Simulation summary

Q: What does r2SCAN meta-GGA give for FrCs4HBr4 (I4/m) (remark: doubtful: the cell and its end members may not have kept one structure)?
A: The energy relative to the composition-weighted average of Fr₅HBr₄ and Cs₅HBr₄ in their I4/m forms is 0.582 meV/atom.